First-principles data

* β-zirconium nitride iodide, biaxial ε$_{∥}$ = -0.5%, (0001) plane: DFT-LDA calculated smallest direct gap 1.659 eV